Calculated properties

compound & system & theory & remark & PAW-sphere p spin population of the atom [electrons] \\
\hline
monoclinic hafnium oxide & copper dopant on a hafnium site (Cu_Hf), charge +1, spin 1, about C1 symmetry, nucleus: O with 1 Cu at 1.80 Å and 2 Hf at 2.08 to 2.20 Å, 2.62 Å from the atom with the most spin & HSE06 & a lower, rearranged state exists; the ground state is unsure & 0.035 \\